When the gas-phase dissociative ionization e⁻ + HfCp2(OMe) → HfCp2 + OCH3⁺ (rearranged) + 2 e⁻ is calculated with ωB97M-V//ωB97X-D3(BJ) (remark: not checked against measurements; a ground state's spin is unsure), the thermochemical onset at 0 K is 12.24 eV.
We ran DFT-r2SCAN on O interstitial near the amorphous HfO2/amorphous InGaZnO4 interface (distance to interface 1 = 1.4 Å, in a-InGaZnO4, CN(O) = 1 at q = +2, CN(Ga) = 1 and CN(Zn) = 3 at q = -2, EF - E_VBM(a-InGaZnO4) = 0, μ referenced to O2 molecules) (remark: one site in one model; includes a wider rearrangement of the stack; the defect moves or rebonds away from this site; not checked against measurements) and found that its ΔHf (q = -1) is 1.92 eV and its ΔHf (q = -2) is 3.03 eV.
We ran rev-vdW-DF2//r2SCAN+rVV10 on the reaction O-H* + Ru(EtCp)(dmpd) → O-Ru(EtCp)* + Hdmpd (Ru(EtCp)(dmpd) = (2,4-dimethylpentadienyl)(ethylcyclopentadienyl)ruthenium) at a full inhibitor layer of trimethoxy(propyl)silane (bound by Si(nPr)(OMe)3 + H* → SiC5H13O2* + CH4O; 2.8 per nm²) on amorphous SiO2 with 4.1 OH per nm² (1.45 nm² cell) (remark: not checked against measurements; from a constrained structure, not a true saddle; one patch of a glass that a learned potential made; the slab has a lower form) and found that its transition-state energy relative to the separated reactants is 3.72 eV, its ETS − EIS, with the adsorbed state as initial state (IS) is 4.32 eV and its change in transition-state energy due to the inhibitor (inhibited − uninhibited, most favorable site on each) is 4.23 eV.
We ran PBE0-D3(BJ) on r2SCAN+rVV10 geometries on one N2 molecule in hydrogenated amorphous silicon (a-Si:H) containing 10% hydrogen (H12Si108 supercell) (bottleneck in one amorphous cell, ringed by 16 Si atoms, centred 1.34 Å from the closest atom of the unperturbed matrix, shortest contact d(N–H) = 2.07 Å) (remark: not checked against measurements; a learned potential made the glass; for the intact gas, which may also react with the glass) and found that its energy barrier for permeation from the gas phase to the highest saddle point on the most favourable path through the glass is 1.60 eV and its activation energy for diffusion, from the most stable site to the top of the easiest path through the glass is 1.50 eV.
We ran B2GP-PLYP-D3(BJ)//ωB97X-D3(BJ) on the gas-phase dissociative ionization e⁻ + Ir(SiH3)(CO) → Ir(SiH3)⁺ (rearranged) + CO + 2 e⁻ (remark: not checked against measurements) and found that its thermochemical onset at 0 K is 9.83 eV.
When gaseous SbOBr2 (name: dibromooxoantimony) is calculated with binary-encounter-Bethe (BEB) theory on Hartree-Fock orbitals with an ωB97M-V threshold (remark: not checked against measurements; its ionization threshold is unsure), the total electron-impact ionization cross section at the peak is 12.5 Å² and the electron kinetic energy at the ionisation cross-section peak (E_peak) is 66 eV.
When antimony on a lattice site in diamond-cubic Ge (Fd-3m) is calculated with DD-RSH-CAM + a hydrogenic model with r2SCAN's band mass (remark: an unsure finite-size correction; spin-orbit coupling matters here, and is left out; too shallow, from the light mass at Γ; this method missed its lab check), the (+1/0) level relative to the valence band maximum is 0.71 eV and the (+1/0) level's depth below the conduction band minimum is 0.00 eV. As measured, Ge (Fd-3m) has a defect level below the conduction band of 9.6 meV (for Sb, donor, approximate). As measured, Ge (diamond, Fd-3m) has a defect level below the conduction band of 0.0096 eV (for Sb, donor).
We ran HSE06 on r2SCAN geometries on a Zn atom (bonded to 5 O at 1.93 to 2.21 Å) in amorphous phase of In-Ga-Zn-O with 2:2:1 cation stoichiometry (quenched structure 4, no defects) (remark: such values missed their lab check; a learned potential made the glass) and found that its C_Q (e²qQ/h) of ⁶⁷Zn is -19.6 MHz.
When an O atom (bonded to 2 In and 2 Zn; 3.20 Å from the defect) at interstitial H (charge -1; as H on metal; nearest metals Zn at 1.6 Å, Zn at 1.9 Å, Zn at 2.8 Å, Zn at 3.0 Å and In at 3.1 Å) in amorphous In-Ga-Zn oxide (In:Ga:Zn = 2:1:3) is calculated with LAK on r2SCAN geometries (remark: such values missed their lab check; a learned potential made the glass; the structure isn't a minimum in HSE06; usually not the lowest form at this charge), the C_Q (e²qQ/h) of ¹⁷O is -2.27 MHz.
We ran PBE0-D3(BJ)//ωB97X-D3(BJ) on the gas-phase dissociative electron attachment e⁻ + LaCl3(OH2) → LaCl3⁻ + H2O (remark: not checked against measurements) and found that its thermochemical onset at 0 K is -0.49 eV.
When an O atom (bonded to 2 In and 1 Ga; 2.89 Å from the defect) at interstitial H (charge -1; as a hydroxyl; nearest metals Zn at 2.3 Å, Ga at 2.4 Å, Ga at 2.4 Å, In at 2.8 Å and In at 3.2 Å) in amorphous phase of In-Ga-Zn-O with 1:3:2 cation stoichiometry is calculated with HSE06 on r2SCAN geometries (remark: such values missed their lab check; a learned potential made the glass; metals trap two of the electrons, and in HSE06 such forms are almost never as stable as charge +1; includes a lasting rearrangement of the glass), the C_Q (e²qQ/h) of ¹⁷O is 5.97 MHz.
We ran optB88-vdW//rev-vdW-DF2 on the elementary step HfI3* → HfI2* + I* on the Si-terminated (210) surface of HfSi (cell with b < c < a) (remark: this method puts whole depositions too far uphill) and found that its ΔEr (each adsorbed species calculated separately) is 0.53 eV.
We ran HSE06 on r2SCAN+rVV10 geometries on wurtzite Al0.67Sc0.33N with La on 8.33% of the cation sites (stress-free, one quasi-random Al28Sc16La4N48 cell, uniform polarization reversal through the layered hexagonal structure) and found that its calculated energy gap (at the transition state) is 2.3 eV.
We ran ωB97X-D3(BJ) on gaseous α-terpinene⁺ (doublet, cation of: 1-isopropyl-4-methyl-1,3-cyclohexadiene) and found that its least positive CH3 fragment charge (Hirshfeld) is 0.07 e, its maximum Hirshfeld group charge q_max(CH3) is 0.16 e, its minimum q_Hirshfeld over C atoms not bonded to H is 0.10 e, its most positive charge from Hirshfeld population analysis among carbon atoms carrying no hydrogen is 0.11 e, its least positive CH fragment charge (Hirshfeld) is 0.04 e and its maximum Hirshfeld group charge q_max(CH) is 0.10 e.
When yttrium-doped wurtzite GaN (33.3% of cation sites) (film orientation (0001), +2% biaxial strain, single quasi-random Ga32Y16N48 supercell, mono-domain) is calculated with r2SCAN+rVV10 (remark: not checked against measurements), the piezoelectric coefficient e33 is 2.15 C/m², the piezoelectric coefficient e31 is -0.56 C/m², the piezoelectric coefficient e15 is -0.23 C/m² and the piezoelectric stress constant e31,f of a clamped thin film is -1.70 C/m².
We ran RPBE + Boltzmann transport on NaCl-type SnAs (remark: the same calculation in r2SCAN missed its lab check; the phonons aren't converged) and found that its resistivity due to electron-phonon scattering at 295 K is 11.5 μΩ·cm, its resistivity due to electron-phonon scattering at 373 K is 14.6 μΩ·cm and its resistivity due to electron-phonon scattering at 673 K is 26.7 μΩ·cm.